First-principles data

1. Li3Ag3I5Br (space group P3m1): HSE06@PBE theoretical energy gap 2.6 eV
2. Sc₃GaO₆ (space group R3): PBEsol crystallographic density Dx 4.494 g/cm3, nearest-neighbor distance averaged over all atoms 2.009 Å, lattice constant a 5.245 Å, unit-cell parameter c 13.99 Å, mean distance between the scandium site and the 6 closest atoms 2.119 Å
3. Hf₃N₂O₃ (space group Cmcm), +2.25% uniaxial strain along [001]: rev-vdW-DF2 (remark: doubtful) hole effective mass (harmonic mean over directions) 0.975 m0
4. TiZr₂Hf₂N₅ (space group R3̄m): vdW-DF2 DOS near EF (about ±0.2 eV) 0.423 states/eV per atom